According to GGA-PBEsol, randomly placed Cu vacancies in CuAl2 (I4/mcm) (6.2 per 100 lattice sites, or 19% of the Cu sites) has a typical distance from Cu to the nearest Cu of 2.42 Å, a typical distance from Cu to the nearest Al of 2.52 Å and a typical distance from Al to the nearest Al of 2.71 Å.